Computed values

| compound | space group | system | functional | remark | result |
|---|---|---|---|---|---|
| RuB (ruthenium monoboride) | I4$_1$md, tetragonal | (110)-oriented surface, 7.0 Å thin film | r2SCAN | - | density of states within about 0.2 eV of the Fermi level 0.702 states/eV per atom |
| YbIr$_2$ | Fd$\bar{3}$m, cubic | neutral iridium on the ytterbium site, 24-atom supercell | r2SCAN-L | - | density of states within about 0.4 eV of the Fermi level 0.977 states/eV per atom |
| AlTe | C2/m | sheet, 2 layers | rev-vdW-DF2 | - | electron affinity 3.4 eV |
| La$_3$B$_2$N$_4$(100) surface | Immm, orthorhombic | 5.4 Å thin film | HSE06 | doubtful: the cells may differ in a second way, such as a distortion that only some of them made, so their differences needn't come from the stated change | work function 3.1 eV |